Simulation summary

transition-state theory on HSE06-D3(BJ)//r2SCAN+rVV10 run on amorphous SiO₂ film surface with an areal OH density of 4.1/nm², Mo(CO)6 adsorbed on a full inhibitor layer of butylphosphonic acid (bound by BuPO3H2 + OH* → PC4H10O3* + H2O; 3.4 per nm²), supercell area of 1.45 nm² (remark: not checked against measurements; one patch of a glass that a learned potential made; the slab has a lower form; with estimated vibrations) finished: Arrhenius activation energy of molecular desorption at 250 °C = 0.60 eV, log10[k_des,mol (s⁻¹)] at 150 °C = 9.3, log10[k_des,mol (s⁻¹)] at 250 °C = 10.7, log10[k_des,mol (s⁻¹)] at 350 °C = 11.6
transition-state theory on optB88-vdW//r2SCAN+rVV10 run on amorphous Al₂O₃ film surface with an areal OH density of 7.2/nm², phenylphosphonic acid adsorbed, supercell area of 1.11 nm² (remark: not checked against measurements; includes a surface proton's move; one patch of a glass that a learned potential made; the slab has a lower form) finished: Arrhenius activation energy of molecular desorption at 250 °C = 2.43 eV, log10[k_des,mol (s⁻¹)] at 150 °C = -8.4, log10[k_des,mol (s⁻¹)] at 250 °C = -2.9, log10[k_des,mol (s⁻¹)] at 350 °C = 0.9, log10[k_des,mol (s⁻¹)] at 450 °C = 3.6
transition-state theory on rev-vdW-DF2//r2SCAN+rVV10 run on pristine Ru(0001), methoxo(methyl)bis(methylcyclopentadienyl)hafnium adsorbed on a full inhibitor layer of trimethoxy(propyl)silane (bound by Si(nPr)(OMe)3 → SiC6H15O3* + ½ H2; 1.9 per nm²), less one molecule per cell,, supercell area of 1.57 nm² (remark: not checked against measurements; with estimated vibrations) finished: Arrhenius activation energy of molecular desorption at 250 °C = 1.55 eV, log10[k_des,mol (s⁻¹)] at 150 °C = 2.9, log10[k_des,mol (s⁻¹)] at 250 °C = 6.5, log10[k_des,mol (s⁻¹)] at 350 °C = 8.8
transition-state theory on rev-vdW-DF2//r2SCAN+rVV10 run on pristine W(110), bis(tert-butylimido)bis(dimethylamido)molybdenum adsorbed on a full inhibitor layer of pyridine (bound by pyridine → C5H4N* + ½ H2; 4.7 per nm²), less one molecule per cell,, supercell area of 1.48 nm² (remark: not checked against measurements; with estimated vibrations) finished: Arrhenius activation energy of molecular desorption at 250 °C = 0.91 eV, log10[k_des,mol (s⁻¹)] at 150 °C = 8.8, log10[k_des,mol (s⁻¹)] at 250 °C = 10.9, log10[k_des,mol (s⁻¹)] at 350 °C = 12.3
transition-state theory on HSE06-D3(BJ)//r2SCAN+rVV10 run on amorphous Si₃N₄ surface with 4.3 NH₂ nm⁻² and 4.3 NH nm⁻², MoCl5 adsorbed on a full inhibitor layer of CF3C2H4SH (bound by CF3C2H4SH + NH2* → C3H4SF3* + NH3; 3.4 per nm²), less one molecule per cell,, supercell area of 1.16 nm² (remark: not checked against measurements; one patch of a glass that a learned potential made; the reference layer relaxed to a lower form; the slab has a lower form; with estimated vibrations) finished: Arrhenius activation energy of molecular desorption at 400 °C = 1.08 eV, log10[k_des,mol (s⁻¹)] at 250 °C = 7.9, log10[k_des,mol (s⁻¹)] at 400 °C = 10.2, log10[k_des,mol (s⁻¹)] at 550 °C = 11.7